First-principles data

1. amorphous InGaZnO4, O atom (bonded to 1 Ga and 2 Zn; to 1 In, 1 Ga and 2 Zn without the defect; 2.53 Å from the defect) at interstitial H (charge +1; as a hydroxyl; nearest metals Ga at 2.4 Å, Zn at 2.5 Å, In at 2.7 Å, Ga at 2.8 Å and In at 3.1 Å): HSE06 on r²SCAN geometries (remark: such values missed their lab check; a learned potential made the glass) ¹⁷O QCC (C_Q) -3.56 MHz